Simulation summary

Q: What does r2SCAN+U give for NiTi3O8 (#65)?
A: The volume is 10.0 Å³ per atom.

Task: estimate the r2SCAN+rVV10 result for Ba13B66 (#123).
Answer: formation energy -0.48 eV per atom

Q: What does an optimally tuned hybrid with spin-orbit coupling give for HfAs2O7 (#14)?
A: The calculated band gap is 7.82 eV.

Q: What does DFT-HSE06 give for SrZnPbAs2 (R-3m)?
A: The calculated least direct gap is 0.40 eV.

Q: What does DFT-PBEsol give for Co2Ga2GeSb (#160)?
A: The volume is 15.7 Å³ per atom.

Q: What does DFT-HSE06 give for Ag15GaRhSn7Se8S16 (#1)?
A: The calculated band gap is 1.08 eV.

Q: What does vdW-DF3-opt2 give for CaSb2Br2 (#164)?
A: The volume is 33.9 Å³ per atom.

Q: What does r2SCAN+rVV10 give for the (100) surface of Zn3In2GaAs3Te3 (#25)?
A: The surface energy is 0.61 J/m².